Computed values

We ran HSE06 on Mg on Si's site next to Ti on Si's site in beta-Si3N4 in P63/m (remark: some electrons of Mg_Si–Ti_Si(-3) may be the host's own; shallow levels aren't counted) and found that its min. stable charge state is -3 e.